La2YPt4Ge3 in No. 115; DFT (r2SCAN); electric field gradient (EFG) V_zz at lanthanum nuclei: 5.61 ×10²¹ V/m²; η_Q(La): 0.14; magnitude of C_Q(La): 28.0 MHz; highest ν_NQR(La): 5.98 MHz; electric field gradient (EFG) V_zz at yttrium nuclei: 7.57 ×10²¹ V/m²; η_Q(Y): 0.00
ordered GaSb0.125As0.875 in No. 216; DFT (r2SCAN); K_0: 69 GPa
PtZn2 in No. 63; DFT (r2SCAN) (remark: metallic, and in good metals electrons carry most of the heat); B/G: 2.86; compressional wave velocity: 4.34 km/s; transverse sound velocity: 2.12 km/s; average speed of sound: 2.38 km/s; T_Debye: 293 K; minimum lattice thermal conductivity: 0.82 W m-1 K-1
SrPtRuO6 in No. 149; DFT (r2SCAN); K_0: 102 GPa
La2Ni4SnGe3 in P-4m2; DFT (r2SCAN); spectral extent of optical hyperbolicity: 0.00 eV; average interband ε₂ between 800 and 2500 nm: 28
TiCuAl in Amm2; DFT (r2SCAN); magnetic polarization J: 0.35 T; spin polarisation P(E_F): 16 %
Ca3Fe2Ge4 in No. 12; DFT (r2SCAN); magnetic moment per atom: 0.00 μB/atom
BaAgMgCl6 in No. 5; r2SCAN+rVV10 shifted to the HSE06 gap; theoretical E_onset − E_g: 0.16 eV; direct absorption edge (α = 10 μm⁻¹): 1.82 eV; α_direct at λ = 589 nm: 0.52 per μm; ideal solar cell efficiency η (thickness L = 0.5 μm, direct absorption): 20.7 %